First-principles data

HSE06 hybrid DFT run on Cu2HfS2Se (C2/m), (001) surface, 13.3 Å film finished: calculated E_g = 1.56 eV
HSE06 hybrid DFT run on K2PtAs2 (Cmcm), (100) surface, 6.3 Å film finished: calculated E_g = 0.83 eV